1. BaSrPdAg (space group F-43m): r²SCAN λ at the reflectance dip 610 nm, reflectance at the dip 45 %
2. Ba2ZnRuO6 (space group Fm-3m, No. 225): r²SCAN λ at the reflectance dip 510 nm, reflectance at the dip 21 %
3. ScMnRu2C (space group P4/mmm, No. 123): r²SCAN λ at the reflectance dip 440 nm, reflectance at the dip 48 %
4. ScZr2Ir3 (space group P-3m1): r²SCAN λ at the reflectance dip 530 nm, reflectance at the dip 34 %
5. La4BBrCl4 (space group C2/m, No. 12): r²SCAN+rVV10 λ at the reflectance dip 450 nm, reflectance at the dip 15 %
6. ScZr4Ru5 (space group P4/mmm): r²SCAN λ at the reflectance dip 470 nm, reflectance at the dip 47 %
7. Rh2AgSi (space group P4/mmm, No. 123): r²SCAN λ at the reflectance dip 450 nm, reflectance at the dip 47 %
8. BaAg2Al3 (space group C2/m, No. 12): r²SCAN λ at the reflectance dip 570 nm, reflectance at the dip 61 %
9. YRuGe2 (space group Immm, No. 71): r²SCAN λ at the reflectance dip 480 nm, reflectance at the dip 40 %
10. CuPd2Te2 (space group Ibam, No. 72): r²SCAN λ at the reflectance dip 440 nm, reflectance at the dip 40 %
11. Sc4RhPd2Zn (space group R-3m, No. 166): r²SCAN λ at the reflectance dip 430 nm, reflectance at the dip 28 %
12. Pd4InAl3 (space group R3, No. 146): r²SCAN λ at the reflectance dip 550 nm, reflectance at the dip 47 %
13. Y8InSb3Te4 (space group R-3m, No. 166): r²SCAN+rVV10 λ at the reflectance dip 690 nm, reflectance at the dip 27 %
14. Ca2Zn3Al5 (space group P-4m2): r²SCAN λ at the reflectance dip 520 nm, reflectance at the dip 59 %
15. Pt2CuGe (space group Fmmm, No. 69): r²SCAN λ at the reflectance dip 560 nm, reflectance at the dip 52 %
16. Y2Pt3AuGe4 (space group P-4m2, No. 115): r²SCAN λ at the reflectance dip 520 nm, reflectance at the dip 40 %
17. NiAuSe2 (space group R-3m): r²SCAN λ at the reflectance dip 440 nm, reflectance at the dip 31 %
18. CaMgPtGa (space group Cmc21): r²SCAN λ at the reflectance dip 490 nm, reflectance at the dip 43 %
19. MgTiPd (space group P4/nmm): r²SCAN λ at the reflectance dip 620 nm, reflectance at the dip 60 %
20. Rb2LiNiCl6 (space group P-3m1, No. 164): r²SCAN+U+rVV10 λ at the reflectance dip 410 nm, reflectance at the dip 6 %
21. CaY2ScS4 (space group P2/m, No. 10): r²SCAN λ at the reflectance dip 440 nm, reflectance at the dip 3 %
22. BaLaAu2Sb2 (space group P63/mmc, No. 194): r²SCAN+rVV10 λ at the reflectance dip 610 nm, reflectance at the dip 38 %
23. Y3Au2Sn4 (space group C2/m): r²SCAN λ at the reflectance dip 670 nm, reflectance at the dip 46 %
24. Y3PtAu2 (space group P4/mmm, No. 123): r²SCAN λ at the reflectance dip 390 nm, reflectance at the dip 28 %
25. BaZnAl2 (space group R-3m): r²SCAN λ at the reflectance dip 480 nm, reflectance at the dip 46 %
26. AgBi2IrO6 (space group R3, No. 146): r²SCAN λ at the reflectance dip 660 nm, reflectance at the dip 15 %
27. InZrS2 (space group P3m1, No. 156): r²SCAN+rVV10 λ at the reflectance dip 580 nm, reflectance at the dip 26 %
28. Sc2Cu3Au (space group P4mm): r²SCAN λ at the reflectance dip 670 nm, reflectance at the dip 42 %
29. Ru2GaB2 (space group I4/mmm, No. 139): r²SCAN λ at the reflectance dip 390 nm, reflectance at the dip 42 %
30. Sc6NiRh (space group I4/mmm): r²SCAN λ at the reflectance dip 390 nm, reflectance at the dip 37 %
31. BaRh2P2 (space group I4/mmm, No. 139): r²SCAN λ at the reflectance dip 560 nm, reflectance at the dip 33 %
32. SrMnGaP (space group P4/nmm, No. 129): r²SCAN+rVV10 λ at the reflectance dip 410 nm, reflectance at the dip 35 %